Simulation summary

rev-vdW-DF2 gives scission of surface-bound SiHN(CH3)2 into surface-bound N(CH3)2 and SiH on W(110) (remark: this method missed its lab check) an activation barrier from the adsorbed reactant of 0.32 eV.

binary-encounter-Bethe (BEB) theory on Hartree-Fock orbitals with an ωB97M-V threshold predicts that gaseous MeSO3H (name: methanesulfonic acid) (remark: not checked against measurements) has an electron energy at the peak of the ionization cross section of 96 eV.

LAK with a full core hole on r2SCAN geometries predicts that an O atom (neighbours Zn at 1.88 Å (which has 3 O), Ga at 1.97 Å (4 O), Zn at 2.04 Å (4 O), Zn at 2.07 Å (4 O); 2.38 Å from the defect) at an O vacancy (charge +2; the missing O was bonded to 1 Ga and 3 Zn; nearest metals Ga at 2.1 Å, Zn at 2.4 Å, Zn at 2.4 Å, Zn at 2.6 Å and Zn at 2.9 Å) in amorphous In-Ga-Zn oxide (In:Ga:Zn = 1:3:6) (1 eV broadening, energy scale calibrated to ZnO's measured peak) (remark: such values missed their lab check; a learned potential made the glass; includes a lasting rearrangement of the glass) has an onset of the O K-edge absorption (where the cross-section reaches 0.25 Mb) of 532.43 eV, a centroid of the O K-edge absorption (over 528 to 548 eV) of 538.34 eV, a peak energy of the O K-edge absorption (1st of 2 peaks) of 534.2 eV and a peak energy of the O K-edge absorption (2nd of 2 peaks) of 536.8 eV.

transition-state theory on RPBE//r2SCAN+rVV10 gives the reaction GaCl3(g) + H* → GaCl2* + HCl(g) (exchange with a surface group; the two bonds swap partners) at a surface Ge atom next to Ge on H-covered Si(001)-2×1 (2.36 nm² cell) (remark: not checked against measurements) a log10 of the rate of crossing the barrier in s⁻¹ (from the gas at 1 Torr, per free site, 400 °C) of -7.1, a log10 of the rate of crossing the barrier in s⁻¹ (from the gas at 1 Torr, per free site, 600 °C) of -4.8, a log10 of the rate of crossing the barrier in s⁻¹ (from the gas at 1 Torr, per free site, 800 °C) of -3.4 and a log10 of the rate of crossing the barrier in s⁻¹ (from the gas at 1 Torr, per free site, 1000 °C) of -2.4.

rev-vdW-DF2 predicts that the surface reaction CH3CH2CH2* → CH3CH2CH* + H* on the Si-terminated PtSi(011) surface (axes b < a < c) (remark: not checked against measurements) has a reaction energy (each species adsorbed separately) of 0.75 eV.

ωB97M-V//PBE0-D3(BJ) predicts that the gas-phase reaction Se(SiMe3)2 + NH3 → Se(SiMe3)(NH2) + SiHMe3 (remark: not checked against measurements; a lower saddle may have been missed; the barrier from the reactants' complex may be much higher) has an activation enthalpy at 298 K (one step, from separated reactants) of 399.3 kJ/mol, a Gibbs energy of activation at 298 K and 1 bar (one step, from separated reactants) of 436 kJ/mol, a Gibbs energy of activation at 500 K and 1 bar (one step, from separated reactants) of 464 kJ/mol and a Gibbs energy of activation at 700 K and 1 bar (one step, from separated reactants) of 492 kJ/mol.

HSE06 on r2SCAN geometries predicts that a Ga atom (bonded to 4 O; to 5 O without the defect; 3.14 Å from the defect) at an O vacancy holding two H (charge 0; as two H on metals; the missing O was bonded to 3 Ga; nearest metals Ga at 1.7 Å, Ga at 1.9 Å, Ga at 2.1 Å, Ga at 2.9 Å and Ga at 3.2 Å) in glassy Ga2O3 (remark: such values missed their lab check; a learned potential made the glass) has a quadrupole coupling C_Q of ⁷¹Ga of 22.1 MHz.

optB88-vdW//rev-vdW-DF2 predicts that CC(C)O_ads on ruthenium (10-15) (remark: the same calculation in rev-vdW-DF2 missed its lab check) has a formation energy (against CH4(g), H2O(g) and H2(g)) of 3.89 eV.

r2SCAN+rVV10 gives a free-standing (-111) film of 6 cation layers cut from monoclinic (P21/c) HfO2 (bare, doped with 1 Nb for Hf and 1 N for O per 44 Å² cell, dopants in the second cation layer) (remark: not checked against measurements) a solution energy (taking up monoclinic NbON and giving off monoclinic HfO2) of 0.412 eV per Nb and a change on doping in the vacuum-level step (face near the dopants minus far face) of 0.15 eV.

HSE06 on r2SCAN geometries predicts that an O atom (neighbours Ga at 1.89 Å (which has 4 O), In at 2.22 Å (5 O), In at 2.22 Å (6 O), In at 2.27 Å (5 O); 2.71 Å from the defect) at an O vacancy (charge +1; the missing O was bonded to 2 In and 2 Zn; nearest metals Zn at 1.8 Å, In at 2.0 Å, Zn at 2.1 Å, In at 2.4 Å and Ga at 3.4 Å) in a-InGaZnO4 cooled at a rate of 270 × 10¹² K/s (remark: not checked against measurements; a learned potential made the glass; it may ionize in a larger cell; this form is never the stable one in HSE06) has an isotropic ¹⁷O hyperfine coupling of -69.7 MHz, a principal ¹⁷O hyperfine value (smallest in size) of -61.6 MHz, a principal ¹⁷O hyperfine value (middle in size) of -62.2 MHz and a principal ¹⁷O hyperfine value (largest in size) of -85.4 MHz.

DFT-HSE06 gives a Ta_i center in beta-silicon nitride (charge 0, spin 1/2, about S6 symmetry, nucleus: Si with 4 N at 1.72 to 1.74 Å, 4.55 Å from the atom with the most spin, mean of 6 alike) a net spin on the atom (in its Voronoi cell) of 0.000 electrons.

DFT-r2SCAN gives InP (F-43m) at a substitutional Si doping level of 6.1×10²⁰ cm⁻³ (P-site dopant fraction x = 3.12%) (neutral dopants in a periodic supercell, lattice constants fixed at the undoped r2SCAN+rVV10 values, without SOC) (remark: the same calculation in HSE06 missed its lab check) a calculated change in the band gap on doping (between the host-like band edges) of -0.058 eV.

r2SCAN+rVV10//rev-vdW-DF2 gives CHC/Al3Ti(110) (Al-terminated) (remark: the same calculation in rev-vdW-DF2 missed its lab check) a formation energy (against CH4(g) and H2(g)) of 3.30 eV.

DFT-PBEsol predicts that pseudomorphic V on Au(110) (remark: the same calculation in r2SCAN+rVV10 missed its lab check on wetting) has an energy per atom to add monolayer 1 from the unstrained bulk metal (negative if it wets) of 1.01 eV, a change in surface energy from the first monolayer, against the bulk metal of 1.37 J/m² and an energy per atom to bury the first monolayer under the substrate's top layer of -0.51 eV.

CCSD(T)//PBE0-D3(BJ) gives the gas-phase reaction Al(CH3)2Br → Al(CH2)Br + CH4 (remark: the same calculation in ωB97M-V missed its lab check on main-group barriers) an activation enthalpy at 298 K (one step) of 335.9 kJ/mol.

transition-state theory on rev-vdW-DF2//r2SCAN+rVV10 predicts that the reaction [CH3S]* + MoCl5 → Cl* + [CH3S]MoCl4 at a full inhibitor layer of methanethiol (bound by MeSH → CH3S* + ½ H2; 6.2 per nm²) on clean (100) surface of TiN (1.78 nm² periodic slab, gas held at 10 Pa) (remark: not checked against measurements; from a constrained structure, not a true saddle; its electronic state is in doubt; the adsorbed precursor is ionized, so this holds only at about one per cell; with estimated vibrations) has a log10 of the rate constant of the reaction from the adsorbed state in s⁻¹ (400 °C) of 3.3.

r2SCAN + spin-orbit coupling + Boltzmann transport with a constant mean free path predicts that LaAg2 in #74 (r2SCAN-relaxed structure, a < b < c) (remark: the same calculation in r2SCAN missed its lab check; a component's sign depends on the scattering that is assumed) has an ordinary weak-field Hall coefficient at 295 K (negative if electron-like) (field along a) of -2.60 ×10⁻¹⁰ m³/C, an ordinary weak-field Hall coefficient at 295 K (negative if electron-like) (field along b) of 0.743 ×10⁻¹⁰ m³/C, an ordinary weak-field Hall coefficient at 295 K (negative if electron-like) (field along c) of 0.091 ×10⁻¹⁰ m³/C and an ordinary weak-field Hall coefficient at 295 K (negative if electron-like) (averaged over directions) of -0.590 ×10⁻¹⁰ m³/C.

PBE0-D3(BJ) predicts that the gas-phase reaction TaBr5 → TaBr4 + Br (remark: not checked against measurements) has a reaction enthalpy at 298 K of 274.0 kJ/mol and a reaction entropy at 298 K and 1 bar of 145 J/(mol K).

ωB97M-V//r2SCAN+rVV10 gives the reaction O-Mg(C5H5)* + NH3 → O-Mg(NH2)* + CpH (co-reactant's ligand exchange; following O-H* + MgCp2 → O-Mg(C5H5)* + CpH; the grafted Mg is bonded to one O and one OH of the surface) on low-cristobalite SiO2(101) with 4.9 single silanol groups per square nanometre (lateral cell area of 1.63 nm²) (remark: r2SCAN+rVV10 missed its lab check on barriers; other bonds change too) a reverse barrier (from the adsorbed products) of 1.81 eV.

rev-vdW-DF2 gives WS2 (3 layers, stacking AbA/CaC/AbA) (stacking listed bottom to top, anions in uppercase) (remark: not checked against measurements) a mean electrostatic potential at layer 2's atoms minus layer 1's (from the bottom) of 68.3 mV and a mean electrostatic potential at layer 3's atoms minus layer 2's (from the bottom) of -68.3 mV.

r2SCAN-D4//ωB97X-D3(BJ) gives the gas-phase reaction e + GeH2(OH2) → H2O⁺ + GeH2 + 2e (remark: not checked against measurements) a thermochemical threshold energy at 0 K of 12.94 eV.

LC-ωPBE-D3(BJ)/SMD//B3LYP-D4 predicts that acid hydrolysis of the Si–N bond in the silicon nitride cluster model Si(OH)3-NH2 by H3O⁺ in aqueous solution (1 further explicit water, etchant at 1 mol/L, associative path) (remark: this method missed its lab check; with so few waters the separated reactants lie too high, so the etchant seems too reactive; ωB97M-V's Si-N barriers are far below those from measured etch rates) has a Gibbs energy barrier at 25 °C (largest rise from the reactants or any minimum reached first) of 41.0 kJ/mol and a log10 of the Eyring rate per bond in s⁻¹ (25 °C, 1 mol/L of etchant) of 5.6.

optB88-vdW//rev-vdW-DF2 gives the Cl adatom on Si-terminated HfSi(210) (lattice parameters b < c < a) (remark: the same calculation in rev-vdW-DF2 missed its lab check on binding energies) a harmonic free energy of adsorption at 10 Pa (200 °C) of -3.10 eV, a harmonic free energy of adsorption at 10 Pa (300 °C) of -2.90 eV and a harmonic free energy of adsorption at 10 Pa (400 °C) of -2.70 eV.

HSE06 on r2SCAN+rVV10 geometries predicts that the 180° DW on (21-30) in wurtzite-type GaN (IDB*, kink density 1 per 2.5 cells, wall displacement via kink migration, ε_xx = ε_yy = -1% with z along the polar axis) (remark: not checked against measurements) has a wall energy of 375 mJ/m² and a barrier for the whole wall to move one step of 225.4 mJ/m².